zinc-blende indium phosphide, substitutional Cl on the P site, neutral, Cl relaxed off-center, resembling a vacancy-interstitial pair
functional: PBEsol
distance from Cl to In (the 2 nearest In among the neighbors of Cl and of its starting site): 2.60 Å
distance from Cl to In (the 3rd to 4th nearest In among the neighbors of Cl and of its starting site): 3.09 Å